- SiO₂(101) (α-cristobalite, 4.9 single silanols/nm²), band of the rock of CH3 bonded to N (mixed with the bend of OH bonded to Si; antisymmetric N-C stretch of CH3 bonded to N; the 3rd highest in wavenumber of 3 such; one mode per cell) at the reacting site after the step O-H* + Mo(NMe2)4 → O-Mo(NMe2)3* + HNMe2, 1.6 nm² cell: rev-vdW-DF2 (remark: not checked against measurements; the product may have lower forms) IR band intensity per simulation cell (electric field along the surface normal) 4.9 km/mol
- clean Ir(111) surface, band of the C-H stretch of CH bonded to two C and Ru (5 modes per cell) at the reacting site after the step RuCp2 → Ru(C5H5)* + C5H5*, 1.0 nm² cell: rev-vdW-DF2 (remark: not checked against measurements; the product may have lower forms) IR band intensity per simulation cell (electric field along the surface normal) 1.6 km/mol
- bare β-Si3N4(0001), band of the C-C stretch of CH3 bonded to C (mixed with the N-C stretch of CH2 bonded to C and N; the 3rd highest in wavenumber of 3 such; one mode per cell) at the reacting site after the step Hf(NEtMe)4 → Hf(NEtMe)3* + NEtMe*, 1.5 nm² cell: PBEsol (remark: not checked against measurements; the product may have lower forms; rough, from few k-points) total in-plane IR intensity per cell (both components added) 69 km/mol
- bare amorphous InGaZnO4, band of the Al-O stretch of O bonded to Al, Ga and Zn (mixed with the Ga-O stretch of O bonded to Al, Ga and Zn; skeletal bend at Zn bonded to five O; one mode per cell) at the reacting site before the step AlMe2* → AlMe* + Me* (earlier: AlMe3 monomer dissociates at its bond to Me), 1.2 nm² cell: PBEsol (remark: not checked against measurements; one small patch, and a learned potential made the glass) IR band intensity per simulation cell (electric field along the surface normal) 33 km/mol
- clean Mo(110) surface, band of the rock of CH3 bonded to Al and Mo (the lower in wavenumber of 2 such; one mode per cell) at the reacting site after the step AlHMe2 → AlMe2* + H*, 1.1 nm² cell: r2SCAN+rVV10 (remark: not checked against measurements; the product may have lower forms) IR band intensity per simulation cell (electric field along the surface normal) 0.5 km/mol
- zinc-blende ZnS(110), with one H2S for each top Zn, a third of them split into SH and H, band of the Mo-Cl stretch of Cl bonded to Mo (mixed with the skeletal bend at Mo bonded to Cl, two O and S; one mode per cell) at the reacting site after the step S-H* + MoO2Cl2 → S-MoO2Cl* + HCl, 1.2 nm² cell: rev-vdW-DF2 (remark: not checked against measurements; the product may have lower forms) IR band intensity per simulation cell (electric field along the surface normal) 1.6 km/mol
- otherwise hydrogen-terminated Ge(110) surface, band of the antisymmetric Ge-H stretch of GeH3 bonded to Ge (2 modes per cell) at the reacting site before the step GeH3* → GeH* + H2(g) (at two bonded surface atoms (Ge-GeH3 and Ge-H)), 1.4 nm² cell: r2SCAN+rVV10 (remark: not checked against measurements) IR band intensity per simulation cell (electric field along the surface normal) 0.9 km/mol
- otherwise hydrogen-terminated Si(111) surface, band of the antisymmetric Si-H stretch of SiH3 bonded to Si (one mode per cell) at the reacting site after the step Si2H6(g) → Si2H5* + H* (at two neighbouring top atoms (bare Si and bare Si)), 1.2 nm² cell: PBEsol (remark: not checked against measurements; the product may have lower forms; rough, from few k-points) total in-plane IR intensity per cell (both components added) 89 km/mol
- clean Al(111) surface, band of the rock of CH3 bonded to Si (the highest in wavenumber of 3 such; 3 modes per cell) at the reacting site after the step SiMe3(NMe2) → SiMe3* + NMe2*, 1.1 nm² cell: r2SCAN+rVV10 (remark: not checked against measurements; the product may have lower forms) IR band intensity per simulation cell (electric field along the surface normal) 69 km/mol
- p(2×2)-O on Ru(0001) at a quarter monolayer in hcp hollows, band of the bend of CH bonded to two C and Ru (mixed with the skeletal bend at CH bonded to two C and Ru; the 4th highest in wavenumber of 5 such; 11 modes per cell) at the reacting site after the step RuCp2 → C10H9Ru* + H* (RuCp2 dissociates at a C-H bond of a ring), 1.0 nm² cell: rev-vdW-DF2 (remark: not checked against measurements; the product may have lower forms) IR band intensity per simulation cell (electric field along the surface normal) 6.8 km/mol
- clean Rh(111) surface, band of the C-O stretch of O bonded to C and Rh (one mode per cell) at the reacting site after the step CoCp(CO)2 → Co(C5H5)(CO)* + CO*, 1.0 nm² cell: r2SCAN+rVV10 (remark: not checked against measurements; the product may have lower forms) IR band intensity per simulation cell (electric field along the surface normal) 16 km/mol
- bare Cu(111), band of the Mo-Cl stretch of Cl bonded to Mo (one mode per cell) at the reacting site after the step MoO2Cl2 → MoO2Cl* + Cl*, 0.9 nm² cell: rev-vdW-DF2 (remark: not checked against measurements; the product may have lower forms) IR band intensity per simulation cell (electric field along the surface normal) 28 km/mol
- hydroxylated MgO(111) with 13.1 bridging OH groups per nm², band of the O-H stretch of weakly hydrogen-bonded OH bonded to Hf and three Mg (the higher in wavenumber of 2 such; one mode per cell) at the reacting site after the step O-H* + Hf(NMe2)4 → O-Hf(NMe2)3* + HNMe2, 0.9 nm² cell: PBEsol (remark: not checked against measurements; the product may have lower forms) IR band intensity per simulation cell (electric field along the surface normal) 5.7 km/mol
- clean W(110) surface, band of the bend of CH bonded to two C and Ru (the 2nd highest in wavenumber of 6 such; one mode per cell) at the reacting site after the step RuCp2 → Ru(C5H5)* + C5H5*, 1.1 nm² cell: PBEsol (remark: not checked against measurements; the product may have lower forms) IR band intensity per simulation cell (electric field along the surface normal) 0.0 km/mol
- hydroxyl-terminated monoclinic HfO₂(-111) with 2.3 terminal and 2.3 bridged OH per nm², band of the antisymmetric Mo-F stretch of F bonded to Mo (one mode per cell) at the reacting site before the step O-MoF5* + H2O → O-MoF4(OH)* + HF (earlier: MoF6 binds at O-H and loses F as HF), 1.3 nm² cell: r2SCAN+rVV10 (remark: not checked against measurements; other bonds also changed, which the equation doesn't show) IR band intensity per simulation cell (electric field along the surface normal) 0.1 km/mol
- Si₀.₅Ge₀.₅(100) bearing OH at the Si end and H at the Ge end of each dimer, zigzagging along the dimer row, band of the bend of OH bonded to Si (mixed with the Si-O stretch of OH bonded to Si; motion of the slab's own bonds; one mode per cell) at the reacting site after the step O-H* + Hf(NMe2)4 → O-Hf(NMe2)3* + HNMe2, 1.2 nm² cell: PBEsol (remark: not checked against measurements; one random arrangement of the alloy; the product may have lower forms) IR band intensity per simulation cell (electric field along the surface normal) 0.1 km/mol
- hydroxylated α-Al₂O₃(0001) surface with 15.3 bridging OH groups per nm², band of the Al-O stretch of OH bonded to two Al (mixed with the rock of CH3 bonded to Si; antisymmetric Si-C stretch of CH3 bonded to Si; one mode per cell) at the reacting site before the step O-SiMe3* + ZnEt2 → O-ZnEt* + SiMe3Et (earlier: SiMe3(NMe2) binds at O-H and loses NMe2 as HNMe2), 1.4 nm² cell: r2SCAN+rVV10 (remark: not checked against measurements) IR band intensity per simulation cell (electric field along the surface normal) 13 km/mol
- AlN(10-10), with one OH on each top Al and one H on each top N, band of the bend of NH bonded to three Al (the higher in wavenumber of 2 such; one mode per cell) at the reacting site after the step O-H* + HfCl4 → O-HfCl3* + HCl, 0.9 nm² cell: PBEsol (remark: not checked against measurements; the product may have lower forms; rough, from few k-points) total in-plane IR intensity per cell (both components added) 110 km/mol